Formula; Space group; Method; Remark; Mixing enthalpy (reference states: Sr and Ca, both in space group Fm-3m) [meV per atom]
ordered Sr0.625Ca0.375; I4/mmm, tetragonal; PBEsol; doubtful: it includes the strain energy of another functional's geometry; 17.47